formula, case, theory, remark, result
"hydrogen interstitial defect in a-In-Sn-O, In/Sn = 9/1", "E_F at the CBM, referenced to ½H₂", DFT-r2SCAN, a learned potential made the glass; not checked against measurements, "site-to-site variation (standard deviation) of ΔH_f for the defect with charge +1 0.16 eV; RMS deviation of the formation energy from its site average (q = -1, q = -1 limited to hydride configurations) 0.27 eV"
fluorine-on-oxygen substitutional defect in Ga₂O₃ (amorphous), "E_F − E_CBM = 0, vs. ½F₂ and ½O₂", DFT-HSE06, a learned potential made the glass; not checked against measurements, site-to-site variation (standard deviation) of ΔH_f for the defect with charge +1 0.33 eV
an O vacancy holding one H in amorphous In2O3 (in cells of 150 atoms), "Fermi level at the conduction band minimum, against ½O2 and ½H2", DFT-r2SCAN, "a learned potential made the glass; not checked against measurements; some of its traps are shallow in r2SCAN, and may ionise in a larger cell", site-to-site variation (standard deviation) of ΔH_f for the defect with charge -1 0.88 eV
"fluorine interstitial defect in a-Ga-Zn-O, Ga/Zn = 5/1", "E_F at the CBM, referenced to ½F₂", DFT-HSE06, a learned potential made the glass; not checked against measurements, site-to-site variation (standard deviation) of ΔH_f for the defect with charge -1 0.17 eV
interstitial Cl in amorphous In-Ga-Zn oxide (In:Ga:Zn = 3:2:1), "Fermi level at the conduction band minimum, against ½Cl2", HISS, a learned potential made the glass; not checked against measurements, site-to-site variation (standard deviation) of ΔH_f for the defect with charge -1 0.45 eV
an O vacancy in amorphous Sn-Zn oxide (Sn:Zn = 1:1), "Fermi level at the conduction band minimum, against ½O2", HSE06 (relaxed in HSE06), "a learned potential made the glass; not checked against measurements; some of its traps are shallow in r2SCAN, and may ionise in a larger cell", site-to-site variation (standard deviation) of ΔH_f for the defect with charge 0 0.50 eV
H_i in a-In-Al-Zn-O (In:Al:Zn = 3:1:2), "E_F at the CBM, referenced to ½H₂", HSE06 (relaxed in HSE06), "a learned potential made the glass; not checked against measurements; some of its traps are shallow in r2SCAN, and may ionise in a larger cell", site-to-site variation (standard deviation) of ΔH_f for the defect with charge -1 0.33 eV
O_i in amorphous InGaZnO₄ with a low mass density of 4.75 g/cm³, "E_F at the CBM, referenced to ½O₂", HSE06 (relaxed in HSE06), "a learned potential made the glass; not checked against measurements, and a related check on crystals missed", site-to-site variation (standard deviation) of ΔH_f for the defect with charge -1 0.27 eV; site-to-site variation (standard deviation) of ΔH_f for the defect with charge -2 0.36 eV
an O vacancy holding one H in amorphous In-W oxide (In:W = 5:1), "Fermi level at the conduction band minimum, against ½O2 and ½H2", HSE06 (relaxed in HSE06), "a learned potential made the glass; not checked against measurements; single trapped electrons weren't searched, and may be lower in hybrids", site-to-site variation (standard deviation) of ΔH_f for the defect with charge +1 0.37 eV
F_O defect in a-In-Ga-Zn-O with a cation ratio of In:Ga:Zn = 1:3:6, "E_F − E_CBM = 0, vs. ½F₂ and ½O₂", DFT-r2SCAN, a learned potential made the glass; not checked against measurements, site-to-site variation (standard deviation) of ΔH_f for the defect with charge +1 0.28 eV
"hydrogen interstitial defect in a-Sn-Zn-O, Sn/Zn = 1/2", "E_F at the CBM, referenced to ½H₂", DFT-r2SCAN, "a learned potential made the glass; not checked against measurements; some of its traps are shallow in r2SCAN, and may ionise in a larger cell", "site-to-site variation (standard deviation) of ΔH_f for the defect with charge -1 0.44 eV; RMS deviation of the formation energy from its site average (q = -1, q = -1 limited to hydride configurations) 0.41 eV"